DFT results

CuZnAs (space group F-43m) by PBE+D3(BJ) → density of states N(E) averaged over approximately EF ± 0.2 eV 0.110 states/eV per atom
hexagonal MoScC2 (space group P6_3/mmc) by PBEsol → density of states N(E) averaged over approximately EF ± 0.2 eV 0.622 states/eV per atom
AlB2-type YB2 (space group P6/mmm) by r2SCAN → density of states N(E) averaged over approximately EF ± 0.2 eV 0.285 states/eV per atom, average electron speed at the Fermi level 6.507 10⁵ m/s
rhombohedral WTa (space group R-3m) by LDA → density of states N(E) averaged over approximately EF ± 0.2 eV 0.851 states/eV per atom, average electron speed at the Fermi level 6.046 10⁵ m/s, ΔE (vs. Cmmm phase) 419.2 meV atom⁻¹
tetragonal LaCeSb2Te2 (space group P4mm) by PBEsol (remark: doubtful) → density of states N(E) averaged over approximately EF ± 0.2 eV 1.036 states/eV per atom, spin polarization ratio near the Fermi energy 71.73 %
tetragonal SnSb (space group P4/mmm) by r2SCAN → density of states N(E) averaged over approximately EF ± 0.2 eV 0.520 states/eV per atom
monoclinic Sn2NiAg5 (space group Pm), under biaxial strain of +1% in the (100) plane by LDA → density of states N(E) averaged over approximately EF ± 0.2 eV 0.382 states/eV per atom
tetragonal NiFe2Mn (space group P4/mmm), +1% strain applied along the [001] axis by LDA (remark: doubtful) → density of states N(E) averaged over approximately EF ± 0.2 eV 1.329 states/eV per atom, average electron speed at the Fermi level 2.825 10⁵ m/s, spin polarization ratio near the Fermi energy -2.17 %, largest single-site spin moment (m_max) 1.251 μB, strain energy per atom 0.722 meV atom⁻¹, uniaxial stress (+ tensile, − compressive) 2.317 GPa
tetragonal NbZrPb2O6 (space group P4mm), +2.4% equibiaxial strain in (001), other strain components zero by PBEsol → density of states N(E) averaged over approximately EF ± 0.2 eV 0.293 states/eV per atom, strain energy per atom 14.12 meV atom⁻¹, mean biaxial stress (tension positive) 6.803 GPa
orthorhombic NbHfSi2 (space group Pmmm) by PBE → density of states N(E) averaged over approximately EF ± 0.2 eV 0.551 states/eV per atom, average electron speed at the Fermi level 5.353 10⁵ m/s
monoclinic SnPbZn2 (space group Pm), under biaxial strain of -1% in the (001) plane by optB86b-vdW → density of states N(E) averaged over approximately EF ± 0.2 eV 0.398 states/eV per atom, average electron speed at the Fermi level 11.24 10⁵ m/s, strain energy per atom 1.282 meV atom⁻¹, mean biaxial stress (tension positive) -0.871 GPa
rhombohedral AuCoSi4 (space group R-3m), under biaxial strain of +0.8% in the (10-10) plane by vdW-DF → density of states N(E) averaged over approximately EF ± 0.2 eV 0.354 states/eV per atom
tetragonal SnRh2Ir (space group I4/mmm), +3.6% strain along the [001] axis, no transverse cell relaxation by MS2 → density of states N(E) averaged over approximately EF ± 0.2 eV 1.140 states/eV per atom, average electron speed at the Fermi level 2.325 10⁵ m/s
hexagonal CrN (space group P6_3/mmc), at the lattice parameters of MoN by LDA (remark: doubtful) → density of states N(E) averaged over approximately EF ± 0.2 eV 0.881 states/eV per atom
trigonal NiFe2 (space group P-3m1) by LDA → density of states N(E) averaged over approximately EF ± 0.2 eV 1.039 states/eV per atom, average electron speed at the Fermi level 2.864 10⁵ m/s, spin polarization ratio near the Fermi energy -50.67 %, largest single-site spin moment (m_max) 2.466 μB
monoclinic In3Cu2 (space group C2/m) by r2SCAN+rVV10 → density of states N(E) averaged over approximately EF ± 0.2 eV 0.338 states/eV per atom
trigonal In3Au2Ni (space group P3m1) by r2SCAN → density of states N(E) averaged over approximately EF ± 0.2 eV 0.337 states/eV per atom
trigonal Ga2B2N3P (space group P3m1) by PBE+D3(BJ) → density of states N(E) averaged over approximately EF ± 0.2 eV 0.257 states/eV per atom
orthorhombic MoNb (space group Cmmm), +1.8% shear deformation between [010] and [001] by PBEsol → density of states N(E) averaged over approximately EF ± 0.2 eV 0.601 states/eV per atom, average electron speed at the Fermi level 7.806 10⁵ m/s, strain energy per atom 2.102 meV atom⁻¹, shear stress 2.289 GPa
NaCl-type YSb by LAK → density of states N(E) averaged over approximately EF ± 0.2 eV 0.106 states/eV per atom
orthorhombic CoLaO2S (space group Pmm2) by LDA+U → density of states N(E) averaged over approximately EF ± 0.2 eV 0.244 states/eV per atom, spin polarization ratio near the Fermi energy 46.39 %, largest single-site spin moment (m_max) 1.917 μB
hexagonal CuTiSb (space group P6_3/mmc) by PBEsol → density of states N(E) averaged over approximately EF ± 0.2 eV 1.123 states/eV per atom
trigonal VZrS2Te2 (space group P3m1) by PBE+D3(BJ) → density of states N(E) averaged over approximately EF ± 0.2 eV 0.614 states/eV per atom, spin polarization ratio near the Fermi energy -30.11 %, largest single-site spin moment (m_max) 0.352 μB
tetragonal Al5CuMoTa (space group P4/mmm), under biaxial strain of -1% in the (001) plane by r2SCAN → density of states N(E) averaged over approximately EF ± 0.2 eV 0.342 states/eV per atom, strain energy per atom 3.418 meV atom⁻¹, mean biaxial stress (tension positive) -3.751 GPa
tetragonal Ni3Pd3FeMn (space group P-4m2), -0.5% strain applied along the [110] axis by LDA → density of states N(E) averaged over approximately EF ± 0.2 eV 0.788 states/eV per atom, spin polarization ratio near the Fermi energy -43.51 %, largest single-site spin moment (m_max) 3.421 μB
tetragonal Zn6MoV (space group P4/mmm), under biaxial strain of +1.6% in the (100) plane by vdW-DF → density of states N(E) averaged over approximately EF ± 0.2 eV 0.369 states/eV per atom, strain energy per atom 4.586 meV atom⁻¹, mean biaxial stress (tension positive) 2.980 GPa
tetragonal Nb2SrBaO6 (space group P4/mmm) by PBEsol → density of states N(E) averaged over approximately EF ± 0.2 eV 0.242 states/eV per atom
InB2N2P (space group P3m1) by r2SCAN+D3(BJ) → density of states N(E) averaged over approximately EF ± 0.2 eV 0.120 states/eV per atom
Ni3AgMg4 (space group Cmmm) by PBE → density of states N(E) averaged over approximately EF ± 0.2 eV 0.556 states/eV per atom
TaMoSe4 (space group P2/m), at 1 GPa by r2SCAN+rVV10 → density of states N(E) averaged over approximately EF ± 0.2 eV 0.513 states/eV per atom
hexagonal CrTa2N3 (space group P-62m) by PBE → density of states N(E) averaged over approximately EF ± 0.2 eV 0.283 states/eV per atom, spin polarization ratio near the Fermi energy 58.21 %, largest single-site spin moment (m_max) 1.359 μB
tetragonal ordered RuGe0.5Si0.5 (space group P4/mmm), external pressure of 8 GPa by LDA → density of states N(E) averaged over approximately EF ± 0.2 eV 0.151 states/eV per atom, average electron speed at the Fermi level 8.578 10⁵ m/s